Calculations on Cu replacing Hf (CuHf) in m-HfO2 with r2SCAN (remark: this charge state isn't settled) yield a distance from the Cu atom to its nearest neighbour, O (charge +3) of 1.79 Å and a displacement of the Cu atom from the lattice site (charge +3) of 0.87 Å.
With HSE06, we obtain for Cu on Hf's site in HfSiO4 (I41/amd) a distance from the Cu atom to its nearest neighbour, O (charge -3) of 2.18 Å and a displacement of the Cu atom from the lattice site (charge -3) of 0.01 Å.